Computed values

According to HSE06@PBE, BeZn2S2Se (space group P3m1, #156) has a computed band gap of 3.08 eV.
At the DFT (r2SCAN) level, Al2Cu (space group P4/mmm, #123) shows a density of states within about 0.2 eV of the Fermi level of 0.269 states/eV per atom and a mean Fermi velocity of 11.35 10⁵ m/s.
At the GW (G0W0 from PBEsol) level, KLaTi2O6 (space group Amm2, #38) shows a computed band gap of 3.63 eV.
At the vdW-DF-cx level, CaCl2-type CaBr2 (-1.2% biaxial strain parallel to (100)) shows a hole mass (harmonic mean over directions) of 1.020 m_e, an energy relative to the unstrained cell of 0.904 meV/atom and a mean in-plane stress, positive in tension of -0.382 GPa.
At the PET-OMat-S (machine-learned potential) level, VTa (space group P-3m1) shows a volume of 16.5 Å³/atom.
At the DFT (PBE) level, LuTaO4 (space group P2_1, #4) shows an energy of formation of -3.25 eV/atom.
At the DFT (PBE) level, ordered Na0.5Li0.5Ta0.5Nb0.5O3 (space group R3, #146) (+2.4% biaxial strain parallel to (0001)) shows a computed smallest direct gap of 3.111 eV.
According to EAM (force field), Co3PdPt3 (space group R3, #146) has a lowest optical phonon at the zone centre (negative if imaginary) of 93.44 cm⁻¹.